Computed values

1. bare Cu(111) vs. amorphous Si<sub>3</sub>N<sub>4</sub> at 4.3 F nm⁻² and 4.3 NH nm⁻², initial uptake of tetrakis(tert-butoxo)hafnium with no inhibitor, precursor pressure of 10 Pa: transition-state theory on rev-vdW-DF2//r2SCAN+rVV10 (no better than guessing on published processes) (remark: this method missed its lab check on sticking probabilities; first steps on ideal surfaces, not a film's selectivity; one patch of a glass that a learned potential made; the slab has a lower form; this approach missed its lab check on selectivity) log10 of the uptake rate on Cu(111) over that on fluorinated Si3N4 (150 °C) 0.5